solid Pd(C11H5F6N2)(acac) (C11H5F6N2 has SMILES FC(F)(F)c1cc(C(F)(F)F)c(-c2ccccn2)[n-]1), molecular crystal, space group P-1, 2 formula units per primitive cell by PBE0-D4//rev-vdW-DF2 (remark: the same calculation in rev-vdW-DF2 missed its lab check on differences between like compounds; melting and decomposition are ignored; this method overstates metal-organics' vapor pressures, on average over tenfold) => base-10 logarithm of the vapor pressure in Pa at 25 °C -6.4, base-10 logarithm of the vapor pressure in Pa at 150 °C 0.7, base-10 logarithm of the vapor pressure in Pa at 200 °C 2.5, base-10 logarithm of the vapor pressure in Pa at 250 °C 3.9, sublimation point at 1 Torr 462 K
solid [V(acac)3] complex, molecular crystal, space group P21/c by r2SCAN+rVV10//rev-vdW-DF2 (remark: the same calculation in rev-vdW-DF2 missed its lab check on differences between like compounds; melting and decomposition are ignored; the crystal's vibrations may need more k-points) => base-10 logarithm of the vapor pressure in Pa at 25 °C -5.7, base-10 logarithm of the vapor pressure in Pa at 100 °C -0.7, base-10 logarithm of the vapor pressure in Pa at 150 °C 1.6, base-10 logarithm of the vapor pressure in Pa at 200 °C 3.5, sublimation point at 1 Torr 435 K
solid Fe(C5H4Me)2, molecular crystal, space group P21/c, 4 formula units per primitive cell by r2SCAN-D4//rev-vdW-DF2 (remark: the same calculation in rev-vdW-DF2 missed its lab check on differences between like compounds; melting and decomposition are ignored; this method overstates metal-organics' vapor pressures, on average over tenfold) => base-10 logarithm of the vapor pressure in Pa at 25 °C 1.5, base-10 logarithm of the vapor pressure in Pa at 75 °C 3.5, base-10 logarithm of the vapor pressure in Pa at 125 °C 4.9, sublimation point at 1 Torr 312 K
solid In(C4H10NO)(Me)2 (C4H10NO has SMILES CNCCC[O-]), molecular crystal, space group P21, 2 formula units per primitive cell, hypothetical packing copied from the Ga analogue by rev-vdW-DF2 (remark: this method missed its lab check on differences between like compounds; melting and decomposition are ignored; this method overstates metal-organics' vapor pressures, on average over tenfold; the real compound may be bridged, and far less volatile; this functional's sublimation energies depend on the pseudopotentials) => base-10 logarithm of the vapor pressure in Pa at 100 °C 0.3